First-principles data

Cd₃Zn₈ (C2/m) by PBEsol → DOS within ~0.4 eV of E_F 0.285 states/eV per atom
Ge4Si5C3 (P3m1) by GFN1-xTB (tight binding) → DOS within ~0.4 eV of E_F 0.134 states/eV per atom
Cu₄In₃Bi (Pmm2) by HSE06 → DOS within ~0.4 eV of E_F 0.316 states/eV per atom
TaNi (Pmma) by PBEsol → DOS within ~0.4 eV of E_F 0.873 states/eV per atom, modulus of rigidity (Hill average) 63.11 GPa, Young's modulus (Voigt–Reuss–Hill average) 173.2 GPa, highest Γ-point phonon frequency of the simulation cell 236.0 cm^-1, Poisson's ratio from the Hill-averaged bulk and shear moduli 0.372, speed of sound (longitudinal, polycrystalline) 4.648 km s⁻¹